Simulation summary

Formula; Space group; System; Theory; Remark; Result
La3Zn2(101) surface; No. 139; 3.7 Å film; r²SCAN+rVV10; -; E_vac − EF 2.81 eV
BaUSi2O8; Cmcm; neutral O vacancy (site 2 of 5), 24-atom cell; r²SCAN; doubtful: differences from other cells or methods may come from unequal k-meshes, smearings or other settings; largest single-site spin moment (m_max) 1.582 μ_B